baddeleyite (ZrO$_{2}$), substitutional Y on the Zr site (YZr), charge 0, spin 1/2, about C1 symmetry, nucleus: Zr with 7 O at 2.05 to 2.25 Å, 2.17 Å from the atom with the most spin
functional: DFT-HSE06
remark: a lower, rearranged state exists; the isotropic part is numerically unsure by about 3 MHz; the isotropic part lacks core polarization
⁹¹Zr isotropic hyperfine coupling constant: 10.9 MHz